First-principles data

Ba3Hf2MoO9 (P-3m1), neutral O vacancy (next to 1 Hf and 1 Mo), 30-atom cell | PBEsol | electronic density of states near the Fermi level (within about 0.4 eV): 0.202 states/eV per atom | spin polarisation near the Fermi level: 43.28 % | net spin magnetisation per cell: 5.527 μB | largest atomic spin magnetic moment: 1.440 μB
Pt2Cu, slab cut parallel to the (0001) plane, with a thickness of about 13 Å | HSE12s | electronic density of states near the Fermi level (within about 0.2 eV): 0.562 states/eV per atom
Sn3Ge4 (C2/m) | r2SCAN | formation energy from the elements: 0.04 eV atom⁻¹
Au2Sn3(0001) surface (P6_3/mmc), 13.1-Å-thick slab | SG4 | electron work function: 3.95 eV
Sr2Au3Ag (Cm), neutral vacant strontium site (site 2 of 2), 24-atom cell, chemical potentials of the pure elements | r2SCAN+SOC (remark: doubtful: it includes the strain energy of another functional's geometry) | E_f: 3.08 eV
MgYNi2Si2 (P-3m1) | MACE-MPA-0 (machine-learned potential) | volume per atom: 15.8 Å³ per atom
ZrSe2Br2 (P-1), neutral native selenium interstitial, periodic cell with 30 atoms | DD-r2SCANH | calculated largest spacing between adjacent energy levels near the Fermi level: 2.312 eV | calculated energy separation between the highest filled and lowest empty states: 2.312 eV
Sc6InGa (P4/mmm), neutral Sc vacancy (next to 4 In and 8 Sc), 32-atom cell | rMS-RPBEl (remark: doubtful: the average over energy may be far from the value at the Fermi level itself, and can even change the other way) | electronic density of states near the Fermi level (within about 0.4 eV): 1.315 states/eV per atom